First-principles data

| compound | symmetry | case | functional | remark | ionization potential [eV] |
|---|---|---|---|---|---|
| K2TiBr4I2 | C2/m | (001) surface, 18.7 Å film | rev-vdW-DF2 | - | 6.1 |
| ordered PbS0.5Te0.5(001) surface | C2/m, monoclinic | d_slab = 21.5 Å | r2SCAN+rVV10 | - | 4.3 |
| BrCa2N(11-20) surface | R-3m, rhombohedral | d_slab = 5.5 Å | PBEsol | - | 2.9 |
| MgPbS3Sn(11-20) surface | P3m1, trigonal | d_slab = 9.9 Å | LDA | - | 4.6 |
| IrLiMnO6(11-20) surface | P312, trigonal | d_slab = 5.0 Å | HISS | doubtful: this k-mesh is coarse for a metal | 8.8 |
| MgN2Sn | - | (100) slab, approximately 9 Å in thickness, {10-10}-oriented in the parent hexagonal frame, germanium in place of the outermost tin | HSE06 | - | 5.6 |
| BiO6ScSr2(11-20) surface | R-3, rhombohedral | d_slab = 5.8 Å | PBEsol | - | 5.6 |
| CdClO2Sb(010) surface | P2_1/m, monoclinic | d_slab = 8.0 Å | vdW-DF3-opt1 | - | 6.3 |
| I3Tl(001) surface | Pnma, orthorhombic | d_slab = 14.4 Å | HSE12 | - | 7.0 |
| PbSe2Sn(101) surface | P4/nmm, tetragonal | d_slab = 8.0 Å | HSE03 | - | 4.5 |
| YMoN3 | C2/c | (001) surface, 11.5 Å film | N12 | - | 5.4 |
| CuMnTe3Y | Cmcm, orthorhombic | nanosheet, thickness of 2 layers | HSE06 | - | 4.8 |